Simulation summary

| compound | space group | method | result |
|---|---|---|---|
| YSc3Te2 | C2/m | r2SCAN+rVV10 | mean energy of the filled tellurium 5p states measured from the Fermi level -4.19 eV |
| Ag$_2$O$_8$P$_2$V | P2$_1$/c | r2SCAN+U | effective density of states in the valence band at room temperature 2.8e+20 cm⁻³; splitting between the top valence band and the next same-spin band 0.07 eV; separation of the valence-band edges of the two spin channels 0.12 eV |
| YCuAsO | P4/nmm | hybrid DFT (HSE06) | theoretical VBM–CBM gap 0.00 eV |
| MgRh$_2$Si | Fm$\bar{3}$m | DFT (r2SCAN) | mean Bader basin volume V$_{Bader}$ of Mg 4.6 Å3; mean Bader basin volume V$_{Bader}$ of Rh 18.0 Å3; mean Bader basin volume V$_{Bader}$ of Si 12.1 Å3 |
| UAuSn | P63/mmc | DFT (r2SCAN) | formation energy -0.42 eV/atom |
| Ga$_4$O$_7$Sn | Pmn2$_1$ | GW (G₀W₀@r2SCAN) | theoretical VBM–CBM gap 4.89 eV |
| BaO$_{11}$Ti$_6$ | Cmc2$_1$ | r2SCAN+U | 5p orbital population per Ba atom (occupied states) 5.9; centroid of the occupied Ba 5p PDOS (E$_{VBM}$ = 0) -13.17 eV; 3d orbital population per Ti atom (occupied states) 2.1; centroid of the occupied Ti 3d PDOS (E$_{VBM}$ = 0) -4.38 eV; 2p orbital population per O atom (occupied states) 5.0; centroid of the occupied O 2p PDOS (E$_{VBM}$ = 0) -5.07 eV |
| Tb2RuGe2 | C2/m | DFT (r2SCAN) | C$_{44}$ 54.9 GPa; C$_{55}$ 46.7 GPa; C$_{66}$ 70.1 GPa; C$_{15}$ -9.0 GPa; C$_{25}$ 0.8 GPa; C$_{35}$ 11.5 GPa |
| Ba$_6$Cl$_2$O$_{12}$Ru$_3$ | P$\bar{3}$m1 | r2SCAN + SOC | magnetocrystalline anisotropy energy per unit volume -1.15 MJ/m³; magnetic anisotropy energy (MAE) -1.1 meV per magnetic atom |
| AlTa | Cmmm | DFT (r2SCAN) | real permittivity ε′ at 633 nm -7.9; imaginary dielectric function ε$_2$(633 nm) 20 |
| LiCu5Br6 | P3m1 | r2SCAN+rVV10 | n-type DOS effective mass 0.32 m₀; effective density of states for electrons at room temperature 4.5e+18 cm⁻³; CB1–CB2 separation 0.56 eV; effective mass of holes 2.0 m₀; density of states effective mass of holes 3.1 m₀; effective density of states in the valence band at room temperature 1.4e+20 cm⁻³ |
| Co2VTe3 | P21/m | r2SCAN+rVV10 | Fermi-level density of states g(E$_F$) in the presence of SOC 0.29 per eV per atom |
| BHf$_2$InZr | P4/mmm | DFT (r2SCAN) | real permittivity ε′ at 633 nm 16; imaginary dielectric function ε$_2$(633 nm) 18 |
| AlF$_6$In | C2/m | r2SCAN+rVV10 | K/μ 1.71; longitudinal acoustic velocity 4.92 km/s; shear-wave speed c$_s$ 2.82 km/s; average speed of sound 3.14 km/s; Debye temperature θ$_D$ 410 K; κ$_L$,min 1.1 W/(m·K) |
| B$_4$S$_7$Sn | Pmn2$_1$ | DFT (r2SCAN) | m$_e$* along a 0.38 m₀; electron effective mass along c 0.76 m₀; m$_e$*[010] 2.0 m₀ |
| In$_3$IrMg$_3$Ni$_2$ | P$\bar{6}$2m | DFT (r2SCAN) | reflectivity at 450 nm 49 %; reflectivity at 550 nm 49 %; reflectivity at 633 nm 56 %; reflectivity at 650 nm 58 % |
| GdK$_2$O$_8$RbV$_2$ | P$\bar{3}$m1 | DFT (r2SCAN) | average gadolinium spin moment with its induced spin polarisation included 7 μB |
| Be$_3$Ga$_2$Nb$_3$ | Cmcm | DFT (r2SCAN) | reflectivity at 450 nm 46 %; reflectivity at 550 nm 49 %; reflectivity at 633 nm 50 %; reflectivity at 650 nm 50 % |
| Mg$_7$RuY$_3$ | P6$_3$/mmc | DFT (r2SCAN) | hyperbolic window width 0.00 eV; absorptive part ε$_2$ of the interband dielectric function averaged from 800 to 2500 nm 57 |
| Y2MgCu2 | P4/mbm | DFT (r2SCAN) | interband contribution to ε$_2$ at 3 eV 9.8; interband contribution to ε$_2$ at 5 eV 5.8 |
| F$_6$LiV | C2/m | hybrid DFT (HSE06) | theoretical VBM–CBM gap 4.89 eV |
| Pt$_4$SiSn$_3$Sr$_2$ | P$\bar{4}$m2 | DFT (r2SCAN) | interband contribution to ε$_2$ at 0.5 eV 49; interband contribution to ε$_2$ at 0.75 eV 55; interband contribution to ε$_2$ at 1 eV 42; interband contribution to ε$_2$ at 1.25 eV 25; interband contribution to ε$_2$ at 1.5 eV 19; interband contribution to ε$_2$ at 2 eV 12 |
| Zr3Au4 | I4/mmm | DFT (r2SCAN) | average Zr Bader charge 1.37 e; average Au Bader charge -0.99 e |
| Na5Cu3HAs4O16 | P-1 | r2SCAN+U | theoretical direct gap E$_g$^dir 2.23 eV |